Formula	System	Functional	d<sub>avg</sub> of the bonds involved in the stretching mode [angstrom]	Axial component of the bond's Cartesian interatomic force constant [eV/Å²]	Hydrogen-bonded H···O separation [angstrom]
(101) surface of α-cristobalite SiO<sub>2</sub> with 4.9 Q³ silanols/nm²	band of the O-H stretch of weakly hydrogen-bonded OH bonded to Si (the lower in wavenumber of 2 such; one mode per cell) at the reacting site before the step O-H* + SiH3(NiPr2) → O-SiH3* + HNiPr2, supercell cross-section 1.6 nm²	r2SCAN+rVV10	0.968	47.1	2.30